a-HfO2 with 6.7 F/nm², reaction HfCp(NMe2)3 → Hf(C5H5)(NMe2)2* + NMe2* (HfCp(NMe2)3 = (cyclopentadienyl)tris(dimethylamido)hafnium), in-plane cell area 1.19 nm² | rev-vdW-DF2//r2SCAN+rVV10 (remark: not checked against measurements; one patch of a glass that a learned potential made; the slab has a lower form) | reaction energy from the separated reactants to the adsorbed products, with the surface annealed: -1.97 eV